Computed values

We ran r2SCAN on the neutral V_{Si} defect (site 2 of 4) in C5Si4W in R3m, no. 160 (40-atom cell) and found that its average outward relaxation of the first-neighbor shell around the defect is 0.217 Å and its max. displacement of host atoms is 0.252 Å. When the neutral Ni_{Mo} defect (next to 6 Mo, 4 Ni and 2 W) in ordered W1.5Mo1.5Ni in P4mm, no. 99 (32-atom cell) is calculated with TASK, the average DOS within approximately ±0.4 eV of the Fermi level is 0.771 states/eV per atom.